Calculated properties

| Crystal | System | Method | Remark | ΔEB(O 1s, initial state) with respect to the pristine-film O average [eV] | Initial-state O 1s core-level binding energy shift relative to the same atom in the defect-free structure [eV] |
|---|---|---|---|---|---|
| amorphous indium gallium zinc oxide with an atomic ratio of In:Ga:Zn = 4:1:1 | O atom (bonded to 2 In and 1 Ga; 3.71 Å from the defect) at an O vacancy holding two H (charge +2; as one H on metal and a hydroxyl; the missing O was bonded to 3 In and 1 Zn; nearest metals Zn at 1.9 Å, In at 2.1 Å, In at 2.2 Å, In at 2.4 Å and In at 3.6 Å) | r²SCAN | not checked against measurements; a learned potential made the glass; without the cell's charged background, about 0.2 eV higher per unit of positive charge; with the core hole its sign may differ | 0.53 | 0.51 |